orthorhombic Ca1 Ga4 O8 Sr1 (space group No. 44), positive charge carriers (holes) by r2SCAN + SOC -> Seebeck coefficient S at T = 900 K and doping concentration 1e+18 cm⁻³ 852 uV/K, Seebeck coefficient S at T = 900 K and doping concentration 1e+19 cm⁻³ 654 uV/K, Seebeck coefficient S at T = 900 K and doping concentration 1e+20 cm⁻³ 456 uV/K, Seebeck coefficient S at T = 900 K and doping concentration 1e+21 cm⁻³ 260 uV/K
CsBiO2 (space group C2/c), holes by r2SCAN + SOC -> Seebeck coefficient S at T = 900 K and doping concentration 1e+18 cm⁻³ 794 uV/K, Seebeck coefficient S at T = 900 K and doping concentration 1e+19 cm⁻³ 596 uV/K, Seebeck coefficient S at T = 900 K and doping concentration 1e+20 cm⁻³ 397 uV/K, Seebeck coefficient S at T = 900 K and doping concentration 1e+21 cm⁻³ 197 uV/K
Ca6SnO8 (space group Fm-3m), electrons by r2SCAN + SOC -> Seebeck coefficient S at T = 900 K and doping concentration 1e+18 cm⁻³ -526 uV/K, Seebeck coefficient S at T = 900 K and doping concentration 1e+19 cm⁻³ -329 uV/K, Seebeck coefficient S at T = 900 K and doping concentration 1e+20 cm⁻³ -149 uV/K
cubic perovskite PbZrO₃, CB electrons by r2SCAN + SOC -> Seebeck coefficient S at T = 900 K and doping concentration 1e+18 cm⁻³ -598 uV/K, Seebeck coefficient S at T = 900 K and doping concentration 1e+19 cm⁻³ -401 uV/K, Seebeck coefficient S at T = 900 K and doping concentration 1e+20 cm⁻³ -212 uV/K, Seebeck coefficient S at T = 900 K and doping concentration 1e+21 cm⁻³ -79 uV/K
monoclinic Ca1 O6 Ti2 Zn1 (space group No. 15), positive charge carriers (holes) by HSE06 + SOC -> Seebeck coefficient S at T = 900 K and doping concentration 1e+18 cm⁻³ 812 uV/K, Seebeck coefficient S at T = 900 K and doping concentration 1e+19 cm⁻³ 613 uV/K, Seebeck coefficient S at T = 900 K and doping concentration 1e+20 cm⁻³ 416 uV/K, Seebeck coefficient S at T = 900 K and doping concentration 1e+21 cm⁻³ 224 uV/K
orthorhombic CaGeO₃ perovskite, CB electrons by HSE06 + SOC -> Seebeck coefficient S at T = 900 K and doping concentration 1e+18 cm⁻³ -534 uV/K, Seebeck coefficient S at T = 900 K and doping concentration 1e+19 cm⁻³ -337 uV/K, Seebeck coefficient S at T = 900 K and doping concentration 1e+20 cm⁻³ -155 uV/K
cubic Ag1 F6 P1 (space group No. 225), positive charge carriers (holes) by r2SCAN + SOC (remark: The holes are so heavy that they may hop rather than move in bands, which the calculation assumes) -> Seebeck coefficient S at T = 900 K and doping concentration 1e+18 cm⁻³ 884 uV/K, Seebeck coefficient S at T = 900 K and doping concentration 1e+19 cm⁻³ 686 uV/K, Seebeck coefficient S at T = 900 K and doping concentration 1e+20 cm⁻³ 487 uV/K, Seebeck coefficient S at T = 900 K and doping concentration 1e+21 cm⁻³ 287 uV/K
orthorhombic Ag1 In1 S4 Sn1 (space group No. 74), positive charge carriers (holes) by r2SCAN + SOC (remark: The undoped crystal's own electrons and holes change the coefficient by 10 μV/K or more up to 10¹⁹ per cm³ at 900 K, and the second set's often at heavier doping and lower temperature too. Those values hang on the gap, and on giving electrons and holes the same relaxation time. r2SCAN usually makes a gap too narrow. HSE06 gives these bands a gap of 1.45 eV) -> Seebeck coefficient S at T = 900 K and doping concentration 1e+18 cm⁻³ 141 uV/K, Seebeck coefficient S at T = 900 K and doping concentration 1e+19 cm⁻³ 605 uV/K, Seebeck coefficient S at T = 900 K and doping concentration 1e+20 cm⁻³ 423 uV/K, Seebeck coefficient S at T = 900 K and doping concentration 1e+21 cm⁻³ 229 uV/K
monoclinic O6 Se2 Ti1 (space group No. 14), CB electrons by HSE06 + SOC -> Seebeck coefficient S at T = 900 K and doping concentration 1e+18 cm⁻³ -788 uV/K, Seebeck coefficient S at T = 900 K and doping concentration 1e+19 cm⁻³ -590 uV/K, Seebeck coefficient S at T = 900 K and doping concentration 1e+20 cm⁻³ -392 uV/K, Seebeck coefficient S at T = 900 K and doping concentration 1e+21 cm⁻³ -196 uV/K
tetragonal Lu2 O6 Sr3 (space group No. 139), positive charge carriers (holes) by HSE06 + SOC -> Seebeck coefficient S at T = 900 K and doping concentration 1e+18 cm⁻³ 795 uV/K, Seebeck coefficient S at T = 900 K and doping concentration 1e+19 cm⁻³ 597 uV/K, Seebeck coefficient S at T = 900 K and doping concentration 1e+20 cm⁻³ 400 uV/K, Seebeck coefficient S at T = 900 K and doping concentration 1e+21 cm⁻³ 217 uV/K
monoclinic C₂H₂BrN₃Zn (space group No. 14), CB electrons by HSE06 + SOC -> Seebeck coefficient S at T = 900 K and doping concentration 1e+18 cm⁻³ -769 uV/K, Seebeck coefficient S at T = 900 K and doping concentration 1e+19 cm⁻³ -571 uV/K, Seebeck coefficient S at T = 900 K and doping concentration 1e+20 cm⁻³ -372 uV/K, Seebeck coefficient S at T = 900 K and doping concentration 1e+21 cm⁻³ -172 uV/K
β-AuSe (space group No. 12), positive charge carriers (holes) by r2SCAN + SOC (remark: The undoped crystal's own electrons and holes change the coefficient by 10 μV/K or more up to 10²⁰ per cm³ at 300 K, up to 10²⁰ at 600 K and up to 10²⁰ at 900 K, and the second set's often at heavier doping and lower temperature too. Those values, of which some even have their sign reversed, hang on the overlap, and on giving electrons and holes the same relaxation time. r2SCAN can close a real gap. HSE06 gives these bands a gap of 0.15 eV) -> Seebeck coefficient S at T = 900 K and doping concentration 1e+18 cm⁻³ -33 uV/K, Seebeck coefficient S at T = 900 K and doping concentration 1e+19 cm⁻³ -29 uV/K, Seebeck coefficient S at T = 900 K and doping concentration 1e+20 cm⁻³ 12 uV/K, Seebeck coefficient S at T = 900 K and doping concentration 1e+21 cm⁻³ 95 uV/K
monoclinic O4 Sc1 Ta1 (space group No. 14), positive charge carriers (holes) by r2SCAN + SOC -> Seebeck coefficient S at T = 900 K and doping concentration 1e+18 cm⁻³ 750 uV/K, Seebeck coefficient S at T = 900 K and doping concentration 1e+19 cm⁻³ 552 uV/K, Seebeck coefficient S at T = 900 K and doping concentration 1e+20 cm⁻³ 355 uV/K, Seebeck coefficient S at T = 900 K and doping concentration 1e+21 cm⁻³ 173 uV/K
tetragonal Ca4 O5 Zn1 (space group No. 79), positive charge carriers (holes) by r2SCAN + SOC -> Seebeck coefficient S at T = 900 K and doping concentration 1e+18 cm⁻³ 875 uV/K, Seebeck coefficient S at T = 900 K and doping concentration 1e+19 cm⁻³ 677 uV/K, Seebeck coefficient S at T = 900 K and doping concentration 1e+20 cm⁻³ 479 uV/K, Seebeck coefficient S at T = 900 K and doping concentration 1e+21 cm⁻³ 281 uV/K
Sr2LaSbO6 (space group P21/c), electrons by HSE06 + SOC -> Seebeck coefficient S at T = 900 K and doping concentration 1e+18 cm⁻³ -658 uV/K, Seebeck coefficient S at T = 900 K and doping concentration 1e+19 cm⁻³ -460 uV/K, Seebeck coefficient S at T = 900 K and doping concentration 1e+20 cm⁻³ -271 uV/K, Seebeck coefficient S at T = 900 K and doping concentration 1e+21 cm⁻³ -120 uV/K
Sr2OI2 (space group Ibam), electrons by r2SCAN + SOC -> Seebeck coefficient S at T = 900 K and doping concentration 1e+18 cm⁻³ -558 uV/K, Seebeck coefficient S at T = 900 K and doping concentration 1e+19 cm⁻³ -361 uV/K, Seebeck coefficient S at T = 900 K and doping concentration 1e+20 cm⁻³ -178 uV/K
Na2Mg2FeH8 (space group Pbam), electrons by HSE06 + SOC -> Seebeck coefficient S at T = 900 K and doping concentration 1e+18 cm⁻³ -723 uV/K, Seebeck coefficient S at T = 900 K and doping concentration 1e+19 cm⁻³ -525 uV/K, Seebeck coefficient S at T = 900 K and doping concentration 1e+20 cm⁻³ -330 uV/K, Seebeck coefficient S at T = 900 K and doping concentration 1e+21 cm⁻³ -152 uV/K
cubic PbTiO₃ (space group No. 221), positive charge carriers (holes) by HSE06 + SOC -> Seebeck coefficient S at T = 900 K and doping concentration 1e+18 cm⁻³ 644 uV/K, Seebeck coefficient S at T = 900 K and doping concentration 1e+19 cm⁻³ 447 uV/K, Seebeck coefficient S at T = 900 K and doping concentration 1e+20 cm⁻³ 254 uV/K, Seebeck coefficient S at T = 900 K and doping concentration 1e+21 cm⁻³ 99 uV/K
monoclinic Hf1 O6 Ti2 (space group No. 12), positive charge carriers (holes) by HSE06 + SOC -> Seebeck coefficient S at T = 900 K and doping concentration 1e+18 cm⁻³ 874 uV/K, Seebeck coefficient S at T = 900 K and doping concentration 1e+19 cm⁻³ 676 uV/K, Seebeck coefficient S at T = 900 K and doping concentration 1e+20 cm⁻³ 478 uV/K, Seebeck coefficient S at T = 900 K and doping concentration 1e+21 cm⁻³ 284 uV/K
rock-salt SrSe (space group Fm-3m), holes by HSE06 + SOC -> Seebeck coefficient S at T = 900 K and doping concentration 1e+18 cm⁻³ 652 uV/K, Seebeck coefficient S at T = 900 K and doping concentration 1e+19 cm⁻³ 455 uV/K, Seebeck coefficient S at T = 900 K and doping concentration 1e+20 cm⁻³ 263 uV/K, Seebeck coefficient S at T = 900 K and doping concentration 1e+21 cm⁻³ 115 uV/K
monoclinic As3 Sb1 Si2 Zn2 (space group No. 5), CB electrons by HSE06 + SOC -> Seebeck coefficient S at T = 900 K and doping concentration 1e+18 cm⁻³ -574 uV/K, Seebeck coefficient S at T = 900 K and doping concentration 1e+19 cm⁻³ -385 uV/K, Seebeck coefficient S at T = 900 K and doping concentration 1e+20 cm⁻³ -234 uV/K, Seebeck coefficient S at T = 900 K and doping concentration 1e+21 cm⁻³ -115 uV/K
trigonal O9 Sr4 V2 (space group No. 165), CB electrons by r2SCAN + SOC (remark: The electrons are so heavy that they may hop rather than move in bands, which the calculation assumes) -> Seebeck coefficient S at T = 900 K and doping concentration 1e+18 cm⁻³ -863 uV/K, Seebeck coefficient S at T = 900 K and doping concentration 1e+19 cm⁻³ -664 uV/K, Seebeck coefficient S at T = 900 K and doping concentration 1e+20 cm⁻³ -466 uV/K, Seebeck coefficient S at T = 900 K and doping concentration 1e+21 cm⁻³ -268 uV/K
MoAlB MAB phase, CB electrons by HSE06 + SOC -> Seebeck coefficient S at T = 900 K and doping concentration 1e+18 cm⁻³ -18 uV/K, Seebeck coefficient S at T = 900 K and doping concentration 1e+19 cm⁻³ -18 uV/K, Seebeck coefficient S at T = 900 K and doping concentration 1e+20 cm⁻³ -18 uV/K, Seebeck coefficient S at T = 900 K and doping concentration 1e+21 cm⁻³ -19 uV/K
rhombohedral P2 S3 Se3 Sn1 (space group No. 146), positive charge carriers (holes) by r2SCAN + SOC (remark: The undoped crystal's own electrons and holes change the coefficient by 10 μV/K or more up to 10¹⁸ per cm³ at 900 K, and the second set's often at heavier doping and lower temperature too. Those values hang on the gap, and on giving electrons and holes the same relaxation time. r2SCAN usually makes a gap too narrow. HSE06 gives these bands a gap of 1.51 eV) -> Seebeck coefficient S at T = 900 K and doping concentration 1e+18 cm⁻³ 482 uV/K, Seebeck coefficient S at T = 900 K and doping concentration 1e+19 cm⁻³ 530 uV/K, Seebeck coefficient S at T = 900 K and doping concentration 1e+20 cm⁻³ 336 uV/K, Seebeck coefficient S at T = 900 K and doping concentration 1e+21 cm⁻³ 142 uV/K
trigonal Mo2 S3 Se1 (space group No. 156), positive charge carriers (holes) by r2SCAN + SOC (remark: The undoped crystal's own electrons and holes change the coefficient by 10 μV/K or more up to 10¹⁹ per cm³ at 900 K, and the second set's often at heavier doping and lower temperature too. Those values hang on the gap, and on giving electrons and holes the same relaxation time. r2SCAN usually makes a gap too narrow. HSE06 gives these bands a gap of 1.16 eV) -> Seebeck coefficient S at T = 900 K and doping concentration 1e+18 cm⁻³ 141 uV/K, Seebeck coefficient S at T = 900 K and doping concentration 1e+19 cm⁻³ 393 uV/K, Seebeck coefficient S at T = 900 K and doping concentration 1e+20 cm⁻³ 220 uV/K, Seebeck coefficient S at T = 900 K and doping concentration 1e+21 cm⁻³ 91 uV/K
triclinic Ba2 O9 P2 Te1 (space group No. 2), CB electrons by HSE06 + SOC -> Seebeck coefficient S at T = 900 K and doping concentration 1e+18 cm⁻³ -689 uV/K, Seebeck coefficient S at T = 900 K and doping concentration 1e+19 cm⁻³ -490 uV/K, Seebeck coefficient S at T = 900 K and doping concentration 1e+20 cm⁻³ -291 uV/K, Seebeck coefficient S at T = 900 K and doping concentration 1e+21 cm⁻³ -86 uV/K
BaInAsO (space group Pmc21), holes by HSE06 + SOC -> Seebeck coefficient S at T = 900 K and doping concentration 1e+18 cm⁻³ 631 uV/K, Seebeck coefficient S at T = 900 K and doping concentration 1e+19 cm⁻³ 445 uV/K, Seebeck coefficient S at T = 900 K and doping concentration 1e+20 cm⁻³ 251 uV/K, Seebeck coefficient S at T = 900 K and doping concentration 1e+21 cm⁻³ 84 uV/K
monoclinic F1 In1 S4 Sb2 (space group No. 12), positive charge carriers (holes) by r2SCAN + SOC -> Seebeck coefficient S at T = 900 K and doping concentration 1e+18 cm⁻³ 724 uV/K, Seebeck coefficient S at T = 900 K and doping concentration 1e+19 cm⁻³ 528 uV/K, Seebeck coefficient S at T = 900 K and doping concentration 1e+20 cm⁻³ 332 uV/K, Seebeck coefficient S at T = 900 K and doping concentration 1e+21 cm⁻³ 154 uV/K
β-As₂Te₃, CB electrons by r2SCAN + SOC (remark: The undoped crystal's own electrons and holes change the coefficient by 10 μV/K or more up to 10¹⁸ per cm³ at 300 K, up to 10¹⁹ at 600 K and up to 10²⁰ at 900 K, and the second set's often at heavier doping and lower temperature too. Those values hang on the gap, and on giving electrons and holes the same relaxation time. r2SCAN usually makes a gap too narrow. HSE06 gives these bands a gap of 0.38 eV) -> Seebeck coefficient S at T = 900 K and doping concentration 1e+18 cm⁻³ -61 uV/K, Seebeck coefficient S at T = 900 K and doping concentration 1e+19 cm⁻³ -103 uV/K, Seebeck coefficient S at T = 900 K and doping concentration 1e+20 cm⁻³ -218 uV/K, Seebeck coefficient S at T = 900 K and doping concentration 1e+21 cm⁻³ -129 uV/K
orthorhombic Ag1 B1 Hg2 S4 (space group No. 31), positive charge carriers (holes) by HSE06 + SOC -> Seebeck coefficient S at T = 900 K and doping concentration 1e+18 cm⁻³ 737 uV/K, Seebeck coefficient S at T = 900 K and doping concentration 1e+19 cm⁻³ 539 uV/K, Seebeck coefficient S at T = 900 K and doping concentration 1e+20 cm⁻³ 343 uV/K, Seebeck coefficient S at T = 900 K and doping concentration 1e+21 cm⁻³ 164 uV/K
trigonal Ag1 Sc1 Se2 (space group No. 164), positive charge carriers (holes) by r2SCAN + SOC (remark: The undoped crystal's own electrons and holes change the coefficient by 10 μV/K or more up to 10¹⁸ per cm³ at 900 K, and the second set's often at heavier doping and lower temperature too. Those values hang on the gap, and on giving electrons and holes the same relaxation time. r2SCAN usually makes a gap too narrow. HSE06 gives these bands a gap of 1.38 eV) -> Seebeck coefficient S at T = 900 K and doping concentration 1e+18 cm⁻³ 482 uV/K, Seebeck coefficient S at T = 900 K and doping concentration 1e+19 cm⁻³ 430 uV/K, Seebeck coefficient S at T = 900 K and doping concentration 1e+20 cm⁻³ 274 uV/K, Seebeck coefficient S at T = 900 K and doping concentration 1e+21 cm⁻³ 154 uV/K
SrSc2O4 (space group Fd-3m), electrons by r2SCAN + SOC -> Seebeck coefficient S at T = 900 K and doping concentration 1e+18 cm⁻³ -690 uV/K, Seebeck coefficient S at T = 900 K and doping concentration 1e+19 cm⁻³ -492 uV/K, Seebeck coefficient S at T = 900 K and doping concentration 1e+20 cm⁻³ -297 uV/K, Seebeck coefficient S at T = 900 K and doping concentration 1e+21 cm⁻³ -124 uV/K